DFT results

intermediate of the gas-phase protolysis Ir(hfac)(CO)2 + HI → IrI(CO)2 + Hhfac, singlet, whose only reacting bonds are the old Ir-O and the new Ir-I; Hhfac: hexafluoroacetylacetone (enol), hfac: hexafluoroacetylacetonate
functional: ωB97X-D3(BJ)
H-O distance (bond that the reaction forms): 2.56 Å
H-O Mayer bond order (bond that the reaction forms): 0.00

amorphous In-Ga-Zn oxide (In:Ga:Zn = 1:3:6), O atom (neighbours Ga at 1.81 Å (which has 4 O), Zn at 1.90 Å (4 O), Zn at 1.97 Å (4 O); 2.46 Å from the defect) at an O vacancy (charge 0; the missing O was bonded to 2 Ga and 2 Zn; nearest metals Ga at 1.5 Å, Zn at 1.6 Å, Zn at 2.3 Å, Ga at 2.7 Å and Ga at 3.5 Å)
functional: HSE06 on r²SCAN geometries
remark: such values missed their lab check; a learned potential made the glass
quadrupole coupling C_Q of ¹⁷O: 5.03 MHz
field-gradient asymmetry η: 0.73

Ge(001)-(2×1)-Cl surface, reaction P(SiH3)3(g) + Cl* → P(SiH3)2* + SiH3Cl(g) (exchange with a surface group; the two bonds swap partners) at a surface Ge atom, 2.56 nm² surface cell
functional: r²SCAN+rVV10
remark: not checked against measurements; includes a rearrangement after desorption
overall barrier (largest rise from any state to a later one, desorption included): 0.64 eV

amorphous In-Ga-O with In:Ga = 3:1, H atom (of a hydroxyl; nearest O at 0.990 and 1.70 Å; its O has In at 2.08 Å (which has 5 O), In at 2.24 Å (6 O)) at interstitial H (charge -1; as a hydroxyl; nearest metals In at 2.6 Å, In at 2.6 Å, In at 3.0 Å, In at 3.0 Å and Ga at 3.2 Å)
functional: LAK on r²SCAN geometries
remark: such values missed their lab check, which had only other elements; a learned potential made the glass; it may ionize in a larger cell; metals trap two of the electrons, and in HSE06 such forms are almost never as stable as charge +1; includes a lasting rearrangement of the glass
quadrupole coupling C_Q of ²H: 0.214 MHz
field-gradient asymmetry η: 0.13